| Formula | Case | Theory | Remark | Total energy minus the energies of bulk rutile (P42/mnm) and isolated H2O at 0 K [meV per cation] | Energy of the parent bulk crystal relative to bulk rutile (P42/mnm) [meV per cation] |
|---|---|---|---|---|---|
| a free-standing (110) film of 4 cation layers cut from α-PbO2-type (Pbcn) GeO2 | indexed on a 4.3 × 5.3 × 4.8 Å cell, with 2 H2O taken up on each face per 33 Å² cell | r²SCAN on r²SCAN+rVV10 geometries | not checked against measurements | 0.1 | 108.8 |